When a neutral Mo vacancy in TaNbMoP3 [Cm] (36-atom cell, from the pure elements) is calculated with HSE (remark: doubtful: it includes the strain energy of another functional's geometry), the defect formation energy is 3.29 eV.
We ran GGA-PBEsol on the Ag_Rh defect in primitive tetragonal YRh4B4 (6.25% Ag) and found that its density of states within about 0.4 eV of the Fermi level is 0.388 states/eV per atom.
We ran HSEsol on W substituting for Ti in Ti2AlC MAX phase [P63/mmc] (1 in 16) and found that its density of states within about 0.4 eV of the Fermi level is 0.286 states/eV per atom.
When Cr substituting for W (site 2 of 3) in W3MoSe3Te5 [Cm] (1 in 6) is calculated with r²SCAN+rVV10, the lattice constant a is 28.42 Å, the lattice constant b is 3.441 Å, the lattice constant c is 5.956 Å, the mean distance from the doped site to its 6 nearest neighbours is 2.583 Å and the change in volume per atom is -0.684 %.